Simulation summary

HCO(ads) → CH(ads) + O(ads) on Al-terminated RuAl(100) was studied in harmonic transition-state theory on optB88-vdW//rev-vdW-DF2 (remark: the same calculation in rev-vdW-DF2 missed its lab check on barriers), where its log10 of the forward rate constant in s⁻¹ (200 °C) equals 9.3, its log10 of the forward rate constant in s⁻¹ (300 °C) equals 10.0, its log10 of the forward rate constant in s⁻¹ (400 °C) equals 10.5 and its log10 of the backward rate constant in s⁻¹ (300 °C, per site at unit coverages) equals 4.2.